{"compound": "HgSbTeI", "space_group": "Cm", "system": "(010) surface, 8.5 Å film", "method": "HISS", "E_vac − E_CBM [eV]": 3.91}
{"compound": "ScTaO4", "space_group": "Pmn21", "system": "P substituting for O (site 2 of 4), 1 in 16", "method": "GGA-PBEsol", "net spin magnetisation per cell [Bohr magnetons]": 1, "largest local magnetic moment (spin contribution) [Bohr magnetons]": 0.471}
{"compound": "BaSrPt2Al3", "space_group": "Cm, no. 8", "method": "r²SCAN", "compression modulus [GPa]": 71}
{"compound": "BaV2O6 (barium metavanadate)", "space_group": "C222, no. 21", "system": "germanium atom occupying a vanadium lattice site (Ge_V) (site 1 of 2), 1 out of 6", "method": "TASK", "net spin magnetisation per cell [Bohr magnetons]": 1, "largest local magnetic moment (spin contribution) [Bohr magnetons]": 0.450}
{"compound": "InSn3Se4", "space_group": "P4/mmm, no. 123", "system": "(110) surface plane, slab thickness = 14.8 Å", "method": "r²SCAN", "mean distance to the closest neighbouring atom [Å]": 2.844, "geometric slab thickness excluding atomic radii [Å]": 11.83, "minimum nearest-neighbour distance [Å]": 2.777}
{"compound": "SrMgZn", "space_group": "P-6m2, no. 187", "system": "aluminum atom occupying a zinc lattice site (Al_Zn), 1 out of 12", "method": "GGA-PBEsol", "substitutional energy [eV]": 0.06}
{"compound": "BaIn2Te4", "space_group": "P4/nbm, no. 125", "method": "vdW-DF3-opt2", "remark": "doubtful: it includes the strain energy of another functional's geometry", "formation enthalpy [eV atom⁻¹]": -0.75}
{"compound": "ZnN2O6", "space_group": "Pa-3, no. 205", "system": "neutral vacant zinc site (Va_Zn), 36-atom simulation cell, with respect to the elemental phases", "method": "GGA-PBEsol", "E_f [eV]": 5.40}
{"compound": "ScHf5C6", "space_group": "C2/m, no. 12", "system": "(010) surface plane, slab thickness = 9.8 Å", "method": "r²SCAN", "mean distance to the closest neighbouring atom [Å]": 2.228, "geometric slab thickness excluding atomic radii [Å]": 8.138, "minimum nearest-neighbour distance [Å]": 2.162}
{"compound": "BiInSb2Se6", "space_group": "Cm, no. 8", "system": "2D sheet, 1-layer", "method": "HSEsol", "effective mass of electrons [m_0]": 0.15}
{"compound": "TaWMo2C4", "space_group": "P3m1, no. 156", "method": "PET-OMat-S (machine-learned potential)", "G_VRH [GPa]": 213.7, "isotropic Young's modulus in the Voigt–Reuss–Hill (VRH) scheme [GPa]": 529.1, "C11 [GPa]": 598.4, "C12 [GPa]": 186.0, "C13 [GPa]": 174.3, "C33 [GPa]": 778.1}
{"compound": "PdCuSn4", "space_group": "Fmmm, no. 69", "system": "neutral copper-on-tin antisite defect (Cu_Sn), 24 atoms/cell", "method": "GGA-PBEsol", "near-Fermi-level density of states (DOS, window half-width ≈ 0.4 eV) [states/eV per atom]": 0.421}
{"compound": "TaMoFe4", "space_group": "F-43m", "method": "mBEEF", "near-Fermi-level density of states (DOS, window half-width ≈ 0.4 eV) [states/eV per atom]": 0.942, "spin polarization P close to the Fermi level [%]": 3.17, "largest local magnetic moment (spin contribution) [Bohr magnetons]": 2.418}
{"compound": "K2NiF4-type Ba2ZrO4", "system": "iridium atom occupying a zirconium lattice site (Ir_Zr), 1 out of 5", "method": "MS0", "remark": "doubtful: it includes the strain energy of another functional's geometry", "substitutional energy [eV]": 8.92}
{"compound": "Sr2CoCuP2", "space_group": "P-6m2, no. 187", "system": "(11-20) surface plane, slab thickness = 7.8 Å", "method": "MS1", "E_vac − E_VBM [eV]": 2.97}
{"compound": "Ba2ZnGa3Al4", "space_group": "P-4m2, no. 115", "system": "neutral aluminum-on-gallium antisite defect (Al_Ga) (4-fold site), 30 atoms/cell", "method": "HSE", "near-Fermi-level density of states (DOS, window half-width ≈ 0.4 eV) [states/eV per atom]": 0.241}
{"compound": "TiMnCrO6", "space_group": "P312, no. 149", "method": "r²SCAN", "remark": "not the ground state", "formation enthalpy [eV atom⁻¹]": -2.44}
{"compound": "beta-aluminum titanate", "system": "ruthenium atom occupying a titanium lattice site (Ru_Ti), 1 out of 6", "method": "r2SCAN+D3(BJ)", "net spin magnetisation per cell [Bohr magnetons]": 2, "largest local magnetic moment (spin contribution) [Bohr magnetons]": 1.233}
{"compound": "Ba3Ru2NiO9", "space_group": "P-3m1, no. 164", "system": "iron atom occupying a ruthenium lattice site (Fe_Ru), 1 out of 4", "method": "r²SCAN", "remark": "not the ground state", "net spin magnetisation per cell [Bohr magnetons]": 16, "largest local magnetic moment (spin contribution) [Bohr magnetons]": 2.735}
{"compound": "Y8RuIrSe6", "space_group": "Immm, no. 71", "method": "vdW-DF", "remark": "doubtful: it includes the strain energy of another functional's geometry", "formation enthalpy [eV atom⁻¹]": -1.55}
{"compound": "In6Ga2P2As5Te", "space_group": "P3m1", "system": "far pair", "method": "SG4", "remark": "doubtful: it includes the strain energy of another functional's geometry", "pair interaction energy E_int (negative values indicate attraction) [eV]": 0.260}
{"compound": "CsAuTe", "space_group": "Pmma, no. 51", "system": "(001) surface plane, slab thickness = 14.5 Å", "method": "PBEsol+D3(BJ)", "E_vac − E_CBM [eV]": 1.79}
{"compound": "Rh5PtAl6", "space_group": "C2/m", "system": "Zn substituting for Al (next to 6 Al, 1 Pt and 7 Rh), 1 in 18", "method": "r²SCAN", "near-Fermi-level density of states (DOS, window half-width ≈ 0.4 eV) [states/eV per atom]": 0.324}
{"compound": "Ag2ZnAsS4", "space_group": "I-4", "system": "neutral Ag vacancy (site 1 of 2), 32-atom cell", "method": "r²SCAN", "mean outward relaxation of the nearest neighbours around the defect [Å]": -0.108, "maximum host-atom displacement [Å]": 0.186}